DFT results

When an In atom (bonded to 5 O; 3.92 Å from the defect) at an O vacancy (charge 0; the missing O was bonded to 4 In; nearest metals In at 2.0 Å, In at 2.0 Å, In at 2.5 Å, In at 2.6 Å and In at 3.3 Å) in amorphous In-Zn oxide (In:Zn = 2:1) is calculated with HSE06 on r2SCAN geometries (remark: such values missed their lab check, which had only other elements; a learned potential made the glass; it may ionize in a larger cell; includes a lasting rearrangement of the glass), the quadrupole coupling C_Q of ¹¹⁵In is -247 MHz.
When an O atom (neighbours In at 2.12 Å (which has 5 O), In at 2.22 Å (6 O), In at 2.26 Å (6 O), In at 2.26 Å (6 O); 2.33 Å from the defect) at an O vacancy (charge +2; the missing O was bonded to 2 In and 1 Ga; nearest metals Ga at 2.3 Å, In at 2.5 Å, In at 2.5 Å, Ga at 2.6 Å and In at 2.9 Å) in a-InGaO (In:Ga = 3:1) (1 eV broadening, energies calibrated against the measured ZnO peak) is calculated with r2SCAN with half a core hole (remark: such values missed their lab check; a learned potential made the glass), the onset of the O K-edge absorption (where the cross-section reaches 0.25 Mb) is 531.51 eV, the centroid of the O K-edge absorption (over 528 to 548 eV) is 538.23 eV, the peak energy of the O K-edge absorption (1st of 2 peaks) is 533.9 eV and the peak energy of the O K-edge absorption (2nd of 2 peaks) is 540.0 eV.
When Ca on Hf's site next to S on O's site in monoclinic HfO2 [P21/c] (in its lowest form at each charge) is calculated with DFT-HSE06 (remark: not checked against measurements), the relaxation volume (charge -2, Fermi level at the valence band top) is 11.4 Å³, the relaxation volume (charge -2, Fermi level at the conduction band bottom) is 11.2 Å³, the slope of the formation energy with tensile biaxial strain in the (001) plane (charge -2, Fermi level at the valence band top) is -493 meV/% and the slope of the formation energy with tensile strain under uniaxial stress along [100] (charge -2, Fermi level at the valence band top) is -126 meV/%.
When CdS [#186] (hexagonal wurtzite) is calculated with DFT-PBEsol, the lattice constant a is 4.124 Å and the lattice constant c is 6.712 Å.
When the point defect In_B in cubic BP (neutral charge state) is calculated with PBEsol (partly with r2SCAN force constants) + T-matrix (remark: not checked against measurements; from a small supercell, whose images affect the defect strongly), the lowest resonant phonon-scattering frequency (sharp or broad, from the scattering phase shifts) is 3.3 THz.
When an O atom (bonded to 4 Zn at 1.95 to 2.06 Å) in In-Ga-Zn oxide (amorphous, 1:3:6 metal atomic ratio) (undefected host, quenched structure no. 6) is calculated with LAK on r2SCAN geometries (remark: such values missed their lab check; a learned potential made the glass), the quadrupole coupling C_Q of ¹⁷O is 2.54 MHz.
We ran harmonic transition-state theory on rev-vdW-DF2 on the WCl₅* → WCl₄* + Cl* step on Si-terminated t-WSi₂(112) at a N(CH₃)₂ precoverage of 3.2 nm⁻² (supercell area of 1.24 nm²) (remark: this method missed its lab check on clean surfaces' barriers; only an estimate, as no saddle converged; may be too fast, as any rise to the separated fragments isn't counted) and found that its log10 of the forward rate constant in s⁻¹ (200 °C) is 10.8, its log10 of the forward rate constant in s⁻¹ (300 °C) is 11.1, its log10 of the forward rate constant in s⁻¹ (400 °C) is 11.2 and its log10 of the reaction probability per collision from the gas (300 °C, if the layer doesn't block it) is 0.0.
When yttrium-doped wurtzite ZnO (8.33% of the cation sites) with 4.17% compensating cation vacancies (zero external stress, single Zn₄₂Y₄O₄₈ SQS cell, lowest-lying free (unconstrained) switching path found, 48-f.u. cell) is calculated with r2SCAN+rVV10 (remark: not checked against measurements), the switching barrier is 60.7 meV per formula unit.
When IrF₆* → IrF₅* + F* on Si-terminated IrSi(011) (b < a < c) with 19.1 Ir nm⁻² preadsorbed (supercell area of 1.57 nm²) is calculated with RPBE//rev-vdW-DF2 (remark: the surface itself rearranges; it binds differently on the clean surface; the clean surface's value is doubtful; the top lies below the separated reactants or products), the energy of the transition state less that on the clean surface, both relative to the gas is 1.76 eV.
We ran r2SCAN+rVV10//rev-vdW-DF2 on AlCl/RuAl(110) with mixed Al/Ru termination (remark: the same calculation in rev-vdW-DF2 missed its lab check on binding energies; the slab's lower magnetic state isn't used) and found that its harmonic free energy of adsorption at 10 Pa (200 °C) is -2.36 eV, its harmonic free energy of adsorption at 10 Pa (300 °C) is -2.12 eV and its harmonic free energy of adsorption at 10 Pa (400 °C) is -1.89 eV.
When the first intermediate in the aqueous cleavage of the Si-Sb bond of SiH2(OH)-SbH2 (a cluster model of antimony-doped silicon) by NH2O⁻ (3 further explicit waters, etchant at 1 mol/L, associative path; at this point: adduct) is calculated with ωB97M-V/SMD//B3LYP-D4, the Si-Sb Wiberg bond order (bond to the leaving group) is 0.47, the intrinsic atomic orbital charge on the central Si is 1.17 e and the intrinsic atomic orbital charge on the leaving Sb is -0.35 e.
We ran DFT-HSE06 on Au on Si's site in zinc-blende SiGe [F-43m] (an ordered alloy, net spin 0 μB at charge -1 and 1 μB at charge -2) (remark: the spin is unsure; the same atoms are lower as another defect; such energies were too low in their lab check) and found that its vertical photoionization energy (electron release from charge -2) is 0.22 eV, its vertical emission energy if radiative (hole capture at charge -2) is 0.87 eV and its vertical photoionization energy (hole release from charge -1) is 1.07 eV.
We ran HSE06 at r2SCAN's lattice on Al_Zn–Cu_Zn in wurtzite ZnO [#186] (charge 0, C1 symmetry, local vibrational mode: the 3rd highest of 7) (remark: its lab check passed, but had no case like this; the structure may be metastable in r2SCAN) and found that its harmonic wavenumber is 677 cm-1.
We ran harmonic transition-state theory on rev-vdW-DF2 on the step cyclo[C(CH₃)(SiCl)CHCHCHCH]* → (C5H4CH3)* + SiCl* on Si-terminated HfSi(210) (axes b < c < a) (remark: this method missed its lab check on barriers; a lower path, on which other bonds change too, may exist) and found that its log10 of the forward rate constant in s⁻¹ (200 °C) is 6.4, its log10 of the forward rate constant in s⁻¹ (300 °C) is 7.6, its log10 of the forward rate constant in s⁻¹ (400 °C) is 8.4 and its log10 of the backward rate constant in s⁻¹ (300 °C, per site at unit coverages) is 4.2.
When Y_Al–Zr_Al in α-Al₂O₃ (charge 0, spin 1/2, about C3 symmetry, nucleus: Y with 6 O at 2.08 to 2.28 Å, part of the defect, 2.86 Å from the atom with the most spin) is calculated with r2SCAN on HSE06 geometries, the net spin on the atom (in its Voronoi cell) is 0.117 electrons.
When C on O's site near the interface of amorphous HfO2 on amorphous InGaZn4O7 (0.2 Å into the amorphous HfO2 from interface 1) is calculated with TASK (remark: one site in one model; a metastable level in HSE06; includes a wider rearrangement of the stack; the same calculation in HSE06 missed its lab check), the transition level above valence band of amorphous InGaZn4O7 (+3/+2) is 1.81 eV and the transition level above valence band of amorphous InGaZn4O7 (+1/0) is 1.72 eV.
We ran optB88-vdW//rev-vdW-DF2 on the reaction Rh(C2H4)2(acac)* + O* → Rh(CH3C(O)CHC(CH2)O)(C2H4)2* + OH* on Rh(100) (acac: acetylacetonate) (remark: the same calculation in rev-vdW-DF2 missed its lab check) and found that its activation barrier from the separately adsorbed reactants is 1.00 eV.
We ran rev-vdW-DF2//r2SCAN+rVV10 on the reaction TiCl4 → TiCl3* + Cl* (dissociative adsorption) on unterminated amorphous InGaZnO₄ (cell area 1.16 nm²) (remark: r2SCAN+rVV10 missed its lab check on barriers; a lower path may exist; one patch of a glass that a learned potential made) and found that its activation barrier (from the adsorbed state) is 0.34 eV, its transition-state energy (relative to the separated reactants) is -2.31 eV and its reverse barrier is 0.33 eV.
When an unsaturated bond on a C atom bonded to three Si atoms, close to the interface of SiO₂ on the polar faces of 4H-SiC, model 3 (0.8 Å into the 4H-SiC from interface 2, the C face, (000-1), of 4H-SiC against SiO2, total charge 0, reaction: C-H → bare C + H on a nearby anion) is calculated with RPBE + transition-state theory with a kT/h prefactor (remark: one path at one site in one model; the same calculation in HSE06 missed its lab check), the log10 of the zero-point-corrected forward rate per second (at 125 °C) is -23.2 and the log10 of the zero-point-corrected forward rate per second (at 400 °C) is -8.2.
When polar orthorhombic ZrO₂ (space group 29) with cation-site Lu at 6.25% and compensating O vacancies on 1.56% of the O sublattice ((111) film with εxx = εyy = +2% in the film plane, one Zr₃₀Lu₂O₆₃ SQS supercell, homogeneous reversal via space group Pbcm, O atoms traversing the cation planes) is calculated with DFT-PBEsol (remark: not checked against measurements), the switching barrier is 152.1 meV per formula unit, the energy of the reversed state relative to the start, with the dopants left in place is -3.5 meV per formula unit and the spontaneous polarization (half the charge switched along c) is 69.9 μC/cm².
We ran rev-vdW-DF2//r2SCAN+rVV10 on the reaction O-H* + ZrCp(NMe2)3 → O-Zr(C5H5)(NMe2)2* + HNMe2 (first ligand exchange) on Ge(100)-(2×1):OH,H with one OH and one H per dimer and the OH groups aligned along one side of the row (1.28 nm² supercell) (remark: r2SCAN+rVV10 missed its lab check on barriers; no saddle was found; the barrier from the intact adsorbed state is unknown) and found that its overall barrier (largest rise from any state to a later one, desorption included) is 0.67 eV.
When rhodium interstitial in amorphous TiSi₂O₆ (Fermi level at the middle of the band gap) is calculated with DD-PBE0 on r2SCAN geometries (remark: not checked against measurements; a learned potential made the glass), the most stable charge state is 1 e.
When a NH-decorated O vacancy near the interface of HfO₂ on an Si(001) substrate (depth 0.3 Å into a-HfO₂ above interface 1, the upper Si(001) face) is calculated with DFT-HSE06 (remark: one site in one model; the passivant doesn't stay bonded at the defect; its rebonding leaves an atom further out short of a bond; this method missed its lab check), the isotropic Si-29 hyperfine coupling of the atom with the most spin (charge state -1) is -263.4 MHz.
We ran BEEF-vdW on rev-vdW-DF2 geometries on an ordered monolayer of the phosphonic acid C8H19O3P (R-PO(OH)2 → RPO3H* + ½ H2, R = octyl) on clean Ti(0001) (surface density 4.49 molecules per nm², 1 in each cell) (remark: not checked against measurements; r2SCAN+rVV10's magnetism here may be an artefact) and found that its work function of the uncoated surface is 4.54 eV.
When an O atom (bonded to 3 In and 1 Ga at 2.14 to 2.22 Å) in In-Ga-Zn oxide (amorphous, 5:1:3 metal atomic ratio) (undefected host, quenched structure no. 6) is calculated with r2SCAN with semicore states (remark: such values missed their lab check; a learned potential made the glass; the sign means little, as η is near 1), the quadrupole coupling C_Q of ¹⁷O is 1.77 MHz.
We ran TASK on r2SCAN geometries on hexagonal ZnO (P63mc) in which Ca substitutes for 1.39% of the Zn (dopant concentration 5.9×10²⁰ cm⁻³) (periodic dopants in charge state q = 0, undoped lattice parameters from r2SCAN, w/o SOC) (remark: the same calculation in HSE06 missed its lab check) and found that its calculated change in the band gap on doping (between the host-like band edges) is 0.048 eV.
When an ordered monolayer of the phosphonic acid C11H25O4P (R-PO(OH)2 → RPO3H* + ½ H2, R = 11-hydroxyundecyl) on clean Ni(111) (surface density 3.21 molecules per nm², 1 in each cell) is calculated with BEEF-vdW on rev-vdW-DF2 geometries (remark: not checked against measurements; uncertain by about 0.2 μB), the change in the ferromagnetic slab's spin moment on coating is 0.2 μB per molecule.
When an O atom (bonded to 1 In, 2 Ga and 1 Zn; 3.16 Å from the defect) at interstitial H (charge -1; as H on metal; nearest metals In at 1.8 Å, In at 2.2 Å, Zn at 2.8 Å, In at 3.2 Å and Ga at 3.4 Å) in In-Ga-Zn oxide (amorphous, 3:2:1 metal atomic ratio) is calculated with HSE06 on r2SCAN geometries (remark: such values missed their lab check; a learned potential made the glass; usually not the lowest form at this charge), the quadrupole coupling C_Q of ¹⁷O is -3.70 MHz.
We ran PBEsol ΔSCF on r2SCAN+rVV10 geometries on a Si atom (in Cl2HSi; bonded to H and 2 Cl, and to O of the surface) of reacted SiHCl3 (split into Cl2HSi (on O and Ti) and Cl (on Ti)) on clean anatase TiO₂(101) surface (at a coverage of 0.86/nm²) (remark: its lab check passed, but had no case like this; other products may be lower) and found that its core-level Si 2p3/2 binding energy (from the vacuum level of the adsorbate-free surface, calibrated to one measured line) is 107.98 eV.
When an Al atom (bonded to 3 O at 1.81 to 1.90 Å, 1 C at 2.01 Å and 1 F at 2.15 Å; bonded to the added F; 1.0 Å into the amorphous Al2O3 from the interface at the C face (000-1) of 4H-SiC) at a C dangling bond (backed by three Si) with added F (charge 0; 0.4 Å into the 4H-SiC from the interface at the C face (000-1) of 4H-SiC) in a stack of Al₂O₃ layer on the 4H-SiC(0001) surface is calculated with DFT-HSE06 (remark: one small model of the interface; includes a wider rearrangement of the stack), the intrinsic-atomic-orbital (IAO) charge of Al (ground state) is 1.20 e.
When Cl trapped at a vacancy of N in NbN [P-6m2] (Cl next to 6 Nb and 8 N) is calculated with PBEsol on rescaled r2SCAN geometries (remark: not checked against measurements; the small cell strains the interstitial, raising its energy), the binding energy of interstitial Cl to the vacancy (positive if they attract, without zero-point energy) is 8.17 eV and the binding energy of interstitial Cl to the vacancy (positive if they attract, with zero-point energy from r2SCAN) is 8.17 eV.
We ran PBEsol on HSE06 geometries on Al on Si's site next to Sc on Si's site in 4H-SiC [P63mc] (4H polytype, charge -1, spin 1/2, on the hexagonal site of Si and the quasi-cubic site of Si, about Cs symmetry, nucleus: Si with 4 C at 1.85 to 1.91 Å, 3.36 Å from the atom with the most spin, mean of 2 alike) (remark: the isotropic part lacks core polarization) and found that its isotropic ²⁹Si hyperfine coupling a is 2.59 MHz and its axial ²⁹Si hyperfine coupling b (A∥ = a + 2b) is -0.26 MHz.